Computed values

Crystal & System & Method & Remark & Result \\
\hline
slab model of the orthorhombic Pca21 Hf0.5Zr0.5O2 (100) surface (free-standing, 6 cation layers) & polarization along the c axis, alternating Hf/Zr layers, coverage of 1 HF per 26 Å² on each surface & r²SCAN+rVV10 & not checked against measurements & avg. OH–cation bond length (CN 2, negative polar face) 2.16 Å; mean Bader charge on OH bonded to 2 cations at the negative polar face -0.68 e \\
a free-standing (001) film of 6 cation layers cut from antipolar orthorhombic (Pbca) HfO2 & indexed on a 10.0 × 5.2 × 5.0 Å cell, with 2 HF taken up on each face per 52 Å² cell & r²SCAN+rVV10 & not checked against measurements & ⟨d_M–OH⟩ for surface μ_2-OH 2.17 Å; mean net Bader charge of OH bridging 2 cations at the surface -0.67 e \\
free-standing (111) slab of nonpolar orthorhombic (Pbcn) ZrO2 with 5 cation layers & top and bottom surfaces each with 2 H2O added per 48 Å², Miller indices of the 5.0 × 5.6 × 5.2 Å cell & r²SCAN+rVV10 & not checked against measurements; the Pbcn crystal isn't quite a minimum; it may have no barrier to the lower form; only metastable & ⟨d_M–OH⟩ for surface μ_2-OH 2.16 Å; mean net Bader charge of OH bridging 2 cations at the surface -0.69 e; ⟨M–H2O⟩ bond length for surface H2O on 1 metal center 2.26 Å; average Bader charge of surface H2O bonded to 1 cation 0.01 e \\
free-standing fluorite-type CeO2 (Fm-3m) nanosheet with (100) faces and 6 cation layers & surface loading of 2 H2O for every 29 Å² of each face & r²SCAN+rVV10 & not checked against measurements & ⟨d_M–OH⟩ for surface μ_2-OH 2.37 Å; mean net Bader charge of OH bridging 2 cations at the surface -0.63 e \\
freestanding anatase-phase (I41/amd) TiO2 nanosheet with (112) faces and 6 cation layers & surface loading of 4 H2O for every 29 Å² of each face & r²SCAN+rVV10 & not checked against measurements & ⟨d_M–OH⟩ for surface μ_2-OH 2.04 Å; mean net Bader charge of OH bridging 2 cations at the surface -0.63 e; mean net charge (Bader) on surface H2O with no bonded cation neighbours 0.00 e; ⟨M–H2O⟩ bond length for surface H2O on 1 metal center 2.11 Å; average Bader charge of surface H2O bonded to 1 cation 0.03 e \\